First-principles data

| compound | system | functional | remark | out-of-plane IR intensity per cell [km/mol] |
|---|---|---|---|---|
| α-cristobalite SiO₂(101) surface with 4.9 single silanol groups per nm² | band of the O-H stretch of OH bonded to Si (one mode per cell) at the reacting site after the step O-HfBr3* + H → O-HfBr2* + HBr (earlier: HfBr4 binds at O-H and loses Br as HBr), 1.6 nm² cell | rev-vdW-DF2 | not checked against measurements; the product may have lower forms | 43 |